Crystal  Case  Theory  Remark  Core-level Hf 4f7/2 binding energy (from the vacuum level of the adsorbate-free surface, calibrated to one measured line) [eV]
hydroxylated monoclinic HfO2(001), with 7.6 bridging OH per nm²  Hf atom (bonded to 3 N and 2 C, and to 2 O of the surface) of intact adsorbed HfCp(NMe2)3, coverage 0.95 per nm²  PBEsol ΔSCF on r2SCAN+rVV10 geometries  its lab check passed, but had no case like this; partly dissociated, with a bond stretched by over 18%; its calibration, in a metal, may not carry over; at best metastable, as a reacted form is lower; less sure for a transition metal in a compound  20.36